According to DFT-r2SCAN, ZnAg2Mg2 (C2/m) has a small-sphere absorption in water over the 400–700 nm range of 11 μm²/μm³ and a small-sphere absorption in water over the 700–1350 nm range of 4.0 μm²/μm³.